Calculated properties

We ran LAK on r²SCAN geometries on a hydroxyl's O at interstitial H (charge -1; with two electrons trapped on metals) in low-density amorphous InGaZnO4 (5.53 g/cm³) (remark: such values missed their lab check; a learned potential made the glass; some sites may ionize in a larger cell; some sites aren't minima in HSE06; most sites include a lasting rearrangement of the glass; most sites are probably less stable than at charge +1) and found that its size of the quadrupole coupling C_Q of ¹⁷O (mean over the 3 sites where it's bonded to 3 In) is 5.66 MHz, its size of the quadrupole coupling C_Q of ¹⁷O (mean over the 4 sites where it's bonded to 1 In and 1 Ga) is 6.26 MHz, its size of the quadrupole coupling C_Q of ¹⁷O (mean over the 3 sites where it's bonded to 1 In, 1 Ga and 1 Zn) is 5.79 MHz and its size of the quadrupole coupling C_Q of ¹⁷O (mean over the 3 sites where it's bonded to 1 In and 1 Zn) is 6.02 MHz.